Computed values

We ran MS2 on Pb4SeTeS2 (space group Cmmm) (remark: doubtful: it includes the strain energy of another functional's geometry) and found that its alloy formation enthalpy from the Cmmm parent compounds Pb$_4$SeTe$_3$ and Pb$_4$SeS$_3$ is 37.56 meV/atom.